crystal; case; theory; remark; level depth EC − ε(+1/-1) with each charge at its own most stable site (charge -1 limited to the hydride form) [eV]; energy separation EC − ET for the +1/-1 transition between the lowest-energy sites of the two charge states [eV]
H_i in amorphous InGaZnO4 with a low mass density of 4.75 g/cm³; realization no. 4 of the 168-atom cell; r2SCAN; "a learned potential made the glass; not checked against measurements; the RPA puts such levels lower in energy"; -0.66; -0.50